When orthorhombic ZnGeN2 (100) (8.1 Å film) is calculated with LDA, the EA is 4.64 eV.
When monoclinic Ga2Se3 (010) (18.0 Å film) is calculated with BLYP, the EA is 4.09 eV.
When monoclinic Ga4PAs2Sb (010) (No. 8) (8.2 Å film) is calculated with PBE, the EA is 3.89 eV.
When a sheet of MgAl2S4 (R-3m) (1 layer) is calculated with PBE+D3(BJ), the EA is 3.17 eV.
When a (11-20)-oriented film of MgZnSe2 (magnesium zinc selenide) (about 8 Å thick, with O for the outermost Se) is calculated with PBE, the EA is 3.44 eV.
We ran PBE on monoclinic GeSi3 (100) (No. 12) (12.7 Å film, hydrogen-capped) and found that its EA is 3.74 eV.
When orthorhombic SiGe (010) (No. 38) (5.9 Å film, hydrogen-capped) is calculated with LDA, the EA is 3.49 eV.
We ran HSE06 on a two-dimensional crystal of trigonal BeCl2 (beryllium chloride) (No. 164) (2 layers) and found that its EA is 1.17 eV.